Simulation summary

[SCAN+rVV10] V2Cr3 (I4/mmm, tetragonal), neutral vacancy on the Cr sublattice (14-fold site), 25-atom supercell, V-rich conditions (remark: doubtful: it includes the strain energy of another functional's geometry): defect formation energy = 3.4 eV